We ran RPBE//r2SCAN+rVV10 on the reaction In* + 3 F* + 2 CH4(g) → In vacancy + InF(CH3)2(g) + 2 HF(g) at a top In atom (originally bonded to 3 O and 3 F) on fluorinated bixbyite In2O3(111) with 3.4 F/nm² (1.78 nm² cell) (remark: r2SCAN+rVV10 missed its lab check on which materials etch) and found that its ΔE_rxn per atom removed (overall reaction) is 5.18 eV.